compound & space group & method & remark & mixing enthalpy with respect to Fm$\bar{3}$m InN and Fm$\bar{3}$m InAs [meV atom⁻¹] \\
\hline
In$_4$AsN$_3$ & Pm$\bar{3}$m & TPSS & doubtful: it includes the strain energy of another functional's geometry & 392.2 \\
In2AsN & P4/mmm & DFT-PBEsol & - & 433.5 \\